Simulation summary

## SrRuO3/t-BaTiO3 (P4mm)/SrRuO3 (001) junction with SrO-terminated electrodes at zero bias (short circuit), 17 cation planes thick, ending in TiO2, cubic perovskite SrRuO3 strained to fit the film, abrupt single-domain model, at the interface that the polarization points away from
r2SCAN+rVV10 results
remark: not checked against measurements
areal density of Ti(film)–Sr(electrode) contacts: 25.4 per nm²
smallest interatomic separation between film-side Ti and electrode-side Sr: 3.40 Å
mean contact distance between the film's titanium and the electrode's strontium atoms: 3.40 Å
areal density of Ba(film)–Sr(electrode) contacts: 6.4 per nm²
smallest interatomic separation between film-side Ba and electrode-side Sr: 3.90 Å
mean contact distance between the film's barium and the electrode's strontium atoms: 3.90 Å